HCOOH* dissociation to COOH* and H* on the Ir(211) surface with 1.6 preadsorbed EtCp ligands per nm², simulation cell of 1.82 nm² in the surface plane by harmonic transition-state theory on RPBE//rev-vdW-DF2 (remark: any barrier to entering the layer is left out) -> log10 of the reaction probability per collision from the gas (300 °C, if the layer doesn't block it) -3.9
zinc-blende InP (F-43m), O on P's site next to O on P's site, charge +1, spin 1/2, about Cs symmetry, nucleus: P with 4 In at 2.56 to 2.63 Å, 4.46 Å from the atom with the most spin, mean of 2 alike by DD-PBE0 on HSE06 geometries (remark: this charge is never the stable one) -> net spin on the atom (in its Voronoi cell) 0.019 electrons
gaseous Cu(acac)(py)⁻, doublet, anion of: (acetylacetonato)(pyridine)copper by ωB97X-D3(BJ) -> Hirshfeld charge on the Cu atom 0.32 e, Hirshfeld charge on the acetylacetonato ligand -0.62 e, Hirshfeld charge on the pyridine ligand -0.70 e, Hirshfeld spin population on the Cu atom 0.03, Hirshfeld spin population on the acetylacetonato ligand 0.00, Hirshfeld spin population on the pyridine ligand 0.97
amorphous In-Zn oxide (In:Zn = 5:1), O atom (bonded to 3 In at 2.00 to 2.12 Å), defect-free, quenched sample 5 by r2SCAN meta-GGA (remark: such values missed their lab check; a learned potential made the glass) -> quadrupole coupling C_Q of ¹⁷O 5.33 MHz, field-gradient asymmetry η 0.01
B4C (Cm), interstitial Li, with the pure elements as reservoirs by rev-vdW-DF2 with HSE06 band edges (remark: a lower state may be missing; not checked against measurements) -> formation energy with Fermi level in mid gap 0.81 eV, most stable charge with Fermi level in mid gap 1 e
interstitial oxygen near the interfaces of a HfO₂/SiO₂ bilayer dielectric on Si(110), defect 1.1 Å deep in amorphous SiO₂ from its interface (no. 1) with the top surface of (110)-oriented Si, bonding to 2 Si at net charge 0 and 2 Si at -2 by HSE06 hybrid DFT (remark: one site in one model; one charge is only metastable; its rebonding leaves an atom further out short of a bond; the defect moves or rebonds away from this site; this method missed its lab check) -> transition level above valence band of Si (0/-1) 4.78 eV, transition level below conduction band of Si (0/-1) -3.65 eV, transition level above valence band of amorphous SiO2 (0/-1) 8.36 eV, transition level below conduction band of amorphous SiO2 (0/-1) -0.88 eV, transition level above valence band of amorphous HfO2 (0/-1) 7.63 eV, transition level below conduction band of amorphous HfO2 (0/-1) -2.08 eV
amorphous indium-gallium oxide (1:2 In:Ga), O atom (neighbours Ga at 1.85 Å (which has 4 O), Ga at 1.93 Å (5 O), Ga at 1.93 Å (5 O); 3.09 Å from the defect) at an O vacancy (charge 0; the missing O was bonded to 3 Ga; nearest metals Ga at 1.6 Å, Ga at 1.7 Å, Ga at 2.3 Å, Ga at 2.9 Å and Ga at 3.1 Å) by LAK with a full core hole on r2SCAN geometries (remark: such values missed their lab check; a learned potential made the glass) -> shift of the onset of the O K-edge absorption (relative to the same atom without the defect) -0.50 eV, shift of the centroid of the O K-edge absorption (relative to the same atom without the defect) 0.16 eV
gas-phase oxidative addition NbHCp2 + NH3 → NbH2(NH2)Cp2 by PBE0-D3(BJ)//ωB97X-D3(BJ) (remark: the same calculation in ωB97M-V missed its lab check on activation energies) -> activation enthalpy at 298 K (from separated reactants, singlet path) 45.5 kJ/mol
In(OH)₂(H₂O)–SbH₂ + H₃O⁺(aq) (In–Sb acid hydrolysis, InSb cluster model), hydrolytic pathway, 1 M etchant, 3 added explicit waters by LC-ωPBE-D3(BJ)/SMD//B3LYP-D4 (remark: this method missed its lab check; the metal has fewer neighbors than in many solids, so may react far more easily than its film; the metal may hold too few waters; ωB97M-V's barriers on metals are below measured ones) -> log10 of the Eyring rate per bond in s⁻¹ (25 °C, 1 mol/L of etchant) -7.2
near-interfacial V_O defect with one N atom added, a-ZrO₂ on a-Al₂O₃, in the amorphous Al₂O₃, 0.1 Å away from interface 1 by HSE06 hybrid DFT (remark: one site in one model) -> net spin moment (charge state -1) 0.00 μB, length of the N atom's shortest bond, to Al (charge state -1) 1.796 Å, intrinsic atomic orbital (IAO) charge of the N atom (charge state -1) -1.03 e
tetragonal HfSiO₄ (I4₁/amd), complex formed by P on the Si site and P on the Si site (P_Si–P_Si), charge -1, spin 1/2, about C1 symmetry, nucleus: P with 3 O at 1.55 to 1.58 Å and 1 P at 2.23 Å, part of the defect, 2.23 Å from the atom with the most spin by HSE06 hybrid DFT (remark: this charge is never the stable one; the isotropic part lacks core polarization) -> isotropic ³¹P hyperfine coupling a 590 MHz, axial ³¹P hyperfine coupling b (A∥ = a + 2b) 27.4 MHz
rutile (TiO₂), complex formed by Mg on the Ti site and Al on the Ti site (Mg_Ti–Al_Ti), charge 0, spin 1/2, about C1 symmetry, nucleus: O with 1 O at 1.33 Å, 1 Al at 2.04 Å and 1 Ti at 2.23 Å, with the most spin by HSE06 hybrid DFT (remark: a lower, rearranged state exists) -> net p spin on the atom (in its PAW sphere) 0.402 electrons
wurtzite ZnO (P6₃mc), complex formed by Cu on the Zn site and Al on the Zn site (Cu_Zn–Al_Zn), charge +1, spin 1/2, about Cs symmetry, nucleus: Cu with 4 O at 1.92 to 2.18 Å, part of the defect and with the most spin by DD-PBE0 on HSE06 geometries (remark: not checked against measurements) -> quadrupole coupling eQVzz/h of ⁶³Cu 124 MHz
Ni2Si (Pnma), Ca migration by the vacancy mechanism, on Ni's site, paired with a vacancy of Ni, axes b < a < c by optB86b-vdW on r2SCAN geometries (remark: the same calculation in r2SCAN missed its lab check; an upper bound) -> activation energy of diffusion at a fixed vacancy concentration 1.18 eV
monoclinic ZrO₂, Ir on the Zr site (Ir_Zr), charge -2, spin 1/2, about C1 symmetry, nucleus: Ir with 4 O at 1.93 to 2.07 Å and 1 Zr at 2.83 Å, part of the defect and with the most spin by PBEsol on HSE06 geometries (remark: transition-metal guests' couplings missed their lab check; this charge is never the stable one; the orbital term is left out, and may be large; the isotropic part lacks core polarization) -> axial ¹⁹³Ir hyperfine coupling b (A∥ = a + 2b) -22.4 MHz
2H-WS₂, complex formed by a S vacancy defect and C on the S site (Vac_S–C_S), 2H, expt. lattice, q = 0, defect point group C_3v by RPBE -> mean distance from C to 3 W neighbours (for the defect's C) 1.977 Å
non-crystalline In–Ga–Zn oxide with [In]:[Ga]:[Zn] = 2:1:3, Zn atom (bonded to 5 O; 3.38 Å from the defect) at an O vacancy holding one H (charge -1; as H on metal; the missing O was bonded to 2 In and 2 Zn; nearest metals Zn at 1.7 Å, In at 1.8 Å, Zn at 2.0 Å, In at 2.4 Å and In at 3.5 Å) by r2SCAN meta-GGA (remark: not checked against measurements; a learned potential made the glass; it may ionize in a larger cell; metals trap two of the electrons, and in HSE06 such forms are almost never as stable as charge +1; without the cell's charged background, about 0.2 eV higher per unit of positive charge; with the core hole its sign may differ) -> initial-state Zn 1s binding-energy shift (relative to its element's mean in the defect-free film) 0.23 eV, initial-state Zn 1s binding-energy shift (relative to the same atom without the defect) 0.14 eV
a-Ga₂O₃, O atom (neighbours Ga at 1.77 Å (which has 4 O), Ga at 1.83 Å (4 O), Ga at 2.19 Å (6 O); 3.29 Å from the defect) at an O vacancy holding one H (charge +1; as H on metal; the missing O was bonded to 3 Ga; nearest metals Ga at 1.7 Å, Ga at 1.9 Å, Ga at 2.8 Å, Ga at 2.9 Å and Ga at 3.2 Å) by HSE06 ΔSCF on r2SCAN geometries (remark: not checked against measurements; a learned potential made the glass; without the cell's charged background, about 0.2 eV higher per unit of positive charge) -> core-level O 1s binding-energy shift (relative to its element's mean in the defect-free film) 0.19 eV
the transition state of the gas-phase protolysis HfCl4 + CH3CH2OH → Hf(CH3CH2O)Cl3 + HCl, singlet path by ωB97X-D3(BJ) -> H-Cl distance (forming bond) 1.40 Å, H-Cl Mayer bond order (forming bond) 0.72
single Co adatom on Pt(111) covered by one pseudomorphic Cu layer by DFT (PBEsol) (remark: the same calculation in r2SCAN+rVV10 missed its lab check on metal adatoms; it's partly embedded in the top layer; the added element's arrangement is assumed) -> adsorption energy from the free atom (negative if bound) -3.721 eV
HfO₂(001) thin-film capacitor (polar Pca21 phase, LaO-terminated LaNiO₃(001) electrodes, short-circuited), 8 cation planes, Pm-3m perovskite LaNiO₃ strained to fit the film, abrupt monodomain, fluorite (cubic) polarization reference by self-consistent HSE06 on r2SCAN+rVV10 geometries (remark: not checked against measurements; the electrode is strained by up to 6.6%; an electrode reconstructed; a hybrid is unreliable in the metal) -> out-of-plane electric field in the film (negative if it opposes the polarization) -3.9 MV/cm
amorphous Si3N4 with 4.3 NH2 and 4.3 NH per nm², band of the Hf-N stretch of N bonded to two C and Hf (mixed with the torsion of CH3 bonded to N; one mode per cell) at the reacting site after the step N-H* + Hf(NMe2)4 → N-Hf(NMe2)3* + HNMe2, 1.2 nm² cell by r2SCAN+rVV10 (remark: not checked against measurements; one small patch, and a learned potential made the glass; the product may have lower forms; less sure, as it couples to atoms that were held) -> infrared intensity (per cell, field normal to the surface) 5.5 km/mol
gas-phase ion-pair formation e⁻ + YPhCl2 → YCl2⁺ + Ph⁻ + e⁻ by PBE0-D3(BJ)//ωB97X-D3(BJ) (remark: not checked against measurements) -> thermochemical threshold energy at 0 K 8.98 eV
bilayer of GaSe-type Ga2SSe (S-Ga-Ga-Se from the bottom) on PtSe2 sliding from AbC AccA to AbC BaaB stacking, stacking listed bottom to top, anions in uppercase, layers strained to a common in-plane lattice constant by rev-vdW-DF2 (remark: not checked against measurements) -> lattice constant 3.702 Å, change in the electrostatic potential step (vacuum above minus below) -94.5 mV, switchable 2D polarization (half the magnitude of the change in the vertical dipole per area) 0.418 pC/m